First-principles data

Task: estimate the PBEsol ΔSCF on r2SCAN+rVV10 geometries result for a surface Ni atom (bonded to 9 Ni, and to Co of the adsorbate; 0.1 Å below the adsorbate-free surface's top heavy atom) beside the adsorbed product of the step CoCp(CO)2 → Co(C5H5)(CO)* + CO* on clean Ni(111) surface (adsorbate coverage of 1.20 per nm²) (remark: its lab check passed, but had no case like this; the product may have lower forms; about the mean of a spin-split line).
Answer: binding energy offset of the nickel 2p3/2 photoemission peak from the substrate's own peak 0.00 eV